We ran HSE06 on γ-lead tetragermanate and found that its theoretical widest gap near the Fermi level is 5.333 eV and its theoretical gap between filled and empty levels is 5.333 eV.

When a neutral Ge interstitial in monoclinic ZrGe₂Si₃N₈ (Cc, #9) (simulation box of 28 atoms) is calculated with r2SCAN+D3(BJ)-ATM, the theoretical widest gap near the Fermi level is 2.115 eV and the theoretical gap between filled and empty levels is 0.758 eV.

We ran r2SCAN on NbZn15Se16 (I-43m) (remark: doubtful: the cell isn't fully relaxed) and found that its theoretical widest gap near the Fermi level is 1.203 eV and its theoretical gap between filled and empty levels is 0.000 eV.

We ran HSE06 on substitutional Br on the I site in tetragonal K₂TeI₄ (I4/mmm, #139) (1-in-16 replacement) and found that its theoretical widest gap near the Fermi level is 2.389 eV and its theoretical gap between filled and empty levels is 2.389 eV.